First-principles data

Crystal & Space group & System & Method & Remark & Result \\
\hline
V$_{4}$NbTi & No. 216 & - & DFT (PBEsol) & - & density of states within about 0.2 eV of the Fermi level 1.800 states/eV per atom; shear modulus (Hill average) 20.11 GPa; Young's modulus (Hill average) 58.17 GPa; elastic constant C11 205.0 GPa; elastic constant C12 166.5 GPa; elastic constant C44 20.71 GPa \\
Ge$_{3}$S$_{4}$Se$_{2}$ & No. 156 & - & DFT-LDA & - & density of states within about 0.2 eV of the Fermi level 0.159 states/eV per atom \\
AlCuNiTi & No. 216 & -0.5% biaxial strain parallel to (001) & optB86b-vdW & - & density of states within about 0.2 eV of the Fermi level 0.518 states/eV per atom; mean Fermi velocity 3.113 10⁵ m/s; energy relative to the unstrained cell 0.334 meV/atom; mean in-plane stress, positive in tension -0.742 GPa \\
CuGaW2O6 & R3 & +1.6% biaxial strain in the (0001) plane, other dimensions held & DFT (PBEsol) & - & density of states within about 0.2 eV of the Fermi level 0.519 states/eV per atom; energy relative to the unstrained cell 6.841 meV/atom; mean in-plane stress, positive in tension 6.216 GPa \\
NiYAs & No. 194 & - & DFT (PBEsol) & - & density of states within about 0.2 eV of the Fermi level 0.438 states/eV per atom; shear modulus (Hill average) 57.63 GPa; Young's modulus (Hill average) 149.0 GPa; Poisson's ratio (Hill average) 0.292; longitudinal speed of sound in a polycrystal 5.307 km/s; transverse speed of sound in a polycrystal 2.874 km/s \\
TaNi2 & P6/mmm & - & DFT-LDA & - & density of states within about 0.2 eV of the Fermi level 1.232 states/eV per atom; mean Fermi velocity 3.494 10⁵ m/s \\
AlMo$_{5}$ & No. 65 & - & HISS & - & density of states within about 0.2 eV of the Fermi level 0.729 states/eV per atom \\
Zn$_{4}$Si & No. 87 & cell parameters taken from Al$_{4}$Si & DFT-LDA & - & density of states within about 0.2 eV of the Fermi level 0.309 states/eV per atom \\
AuPtAg$_{2}$Ba & No. 107 & - & optB88-vdW & - & density of states within about 0.2 eV of the Fermi level 0.344 states/eV per atom \\
MoNb & No. 221 & - & DFT (PBEsol) & - & density of states within about 0.2 eV of the Fermi level 0.579 states/eV per atom; mean Fermi velocity 8.541 10⁵ m/s \\
Au3BiS4 & I-42m & - & rev-vdW-DF2 & - & density of states within about 0.2 eV of the Fermi level 0.665 states/eV per atom \\
CdPdYGe$_{2}$ & No. 119 & - & PBEsol+SOC & - & density of states within about 0.2 eV of the Fermi level 0.232 states/eV per atom \\
Cu$_{3}$AsTe$_{4}$ & No. 121 & uniaxial [100] strain of +1% & DFT (PBEsol) & - & density of states within about 0.2 eV of the Fermi level 0.383 states/eV per atom; energy relative to the unstrained cell 0.334 meV/atom; uniaxial stress, positive in tension 0.404 GPa \\
Ca2MgGa3 & R-3m & - & r2SCAN meta-GGA & - & density of states within about 0.2 eV of the Fermi level 0.423 states/eV per atom; Drude plasma energy (mean over directions) 6.208 eV; Drude plasma energy (in the basal plane) 6.854 eV; Drude plasma energy (along c) 4.653 eV; resistivity times mean free path, ρλ (mean over directions) 11.80 10⁻¹⁶ Ω m²; resistivity times mean free path, ρλ (in the basal plane) 10.35 10⁻¹⁶ Ω m² \\
AlIn$_{3}$NSb$_{3}$ & No. 38 & +1.5% [010]/[001] shear strain & DFT-LDA & - & density of states within about 0.2 eV of the Fermi level 0.245 states/eV per atom; energy relative to the unstrained cell 0.434 meV/atom; shear stress 0.352 GPa \\
NiIrNb$_{6}$ & No. 200 & - & DFT-LDA & - & density of states within about 0.2 eV of the Fermi level 0.798 states/eV per atom \\
Ga$_{2}$Ba & No. 227 & - & LAK & - & density of states within about 0.2 eV of the Fermi level 0.552 states/eV per atom \\
Sc$_{2}$Y$_{2}$CAs$_{2}$ & No. 139 & - & rVV10 & - & density of states within about 0.2 eV of the Fermi level 0.902 states/eV per atom \\
Y$_{2}$NBi & No. 129 & -1% biaxial strain parallel to (110) & r2SCAN meta-GGA & - & density of states within about 0.2 eV of the Fermi level 0.072 states/eV per atom; energy relative to the unstrained cell 2.790 meV/atom; mean in-plane stress, positive in tension -1.968 GPa \\
FeCuB2 & Imm2 & - & HSE06 hybrid DFT & doubtful: a missing or small moment may come from starting with too little spin, or none & density of states within about 0.2 eV of the Fermi level 0.309 states/eV per atom; mean Fermi velocity 5.094 10⁵ m/s \\
In$_{2}$Ag$_{2}$Se$_{3}$S & No. 6 & - & LAK & - & density of states within about 0.2 eV of the Fermi level 0.033 states/eV per atom \\
CuTiB & No. 63 & - & LDA (VWN) & - & density of states within about 0.2 eV of the Fermi level 0.359 states/eV per atom \\
Zn$_{4}$AuPd$_{3}$ & No. 123 & - & HISS+SOC & - & density of states within about 0.2 eV of the Fermi level 0.192 states/eV per atom \\
AgAl7 & P2/m & - & DFT-LDA & - & density of states within about 0.2 eV of the Fermi level 0.383 states/eV per atom \\
Si3C & P-3m1 & +2% uniaxial strain along [11-20] & HSE06 hybrid DFT & - & density of states within about 0.2 eV of the Fermi level 0.109 states/eV per atom; energy relative to the unstrained cell 2.826 meV/atom; uniaxial stress, positive in tension 3.372 GPa \\
Al$_{5}$AgTi & No. 123 & - & DFT (PBEsol) & - & density of states within about 0.2 eV of the Fermi level 0.396 states/eV per atom; shear modulus (Hill average) 50.34 GPa; Young's modulus (Hill average) 129.0 GPa; elastic constant C11 169.4 GPa; elastic constant C12 50.44 GPa; elastic constant C13 82.70 GPa \\
AlGaTi$_{2}$ & No. 225 & - & r2SCAN meta-GGA & - & density of states within about 0.2 eV of the Fermi level 1.032 states/eV per atom; mean Fermi velocity 2.968 10⁵ m/s \\
Pt$_{3}$CaB$_{2}$ & No. 191 & - & r2SCAN meta-GGA & - & density of states within about 0.2 eV of the Fermi level 0.276 states/eV per atom; Drude plasma energy (mean over directions) 5.522 eV; Drude plasma energy (in the basal plane) 3.719 eV; Drude plasma energy (along c) 7.989 eV; resistivity times mean free path, ρλ (mean over directions) 14.15 10⁻¹⁶ Ω m²; resistivity times mean free path, ρλ (in the basal plane) 23.69 10⁻¹⁶ Ω m² \\
Cu$_{2}$CaGe$_{2}$ & No. 139 & - & HSE06 hybrid DFT & - & density of states within about 0.2 eV of the Fermi level 0.253 states/eV per atom \\
Ni$_{5}$Cr & No. 65 & - & r2SCAN meta-GGA & - & density of states within about 0.2 eV of the Fermi level 1.034 states/eV per atom; spin polarisation near the Fermi level 6.38 %; largest spin moment on one atom 2.488 μB \\
Pt$_{2}$Zr & No. 71 & - & r2SCAN+SOC & - & density of states within about 0.2 eV of the Fermi level 0.589 states/eV per atom; mean Fermi velocity 3.442 10⁵ m/s \\
Zr$_{3}$Mg & No. 25 & - & DFT (PBEsol) & doubtful: the average over energy may be far from the value at the Fermi level itself, and can even change the other way & density of states within about 0.2 eV of the Fermi level 1.123 states/eV per atom \\